DFT results

## K2SnNb3O8F (Cm)
r2SCAN results
incompressibility: 156 GPa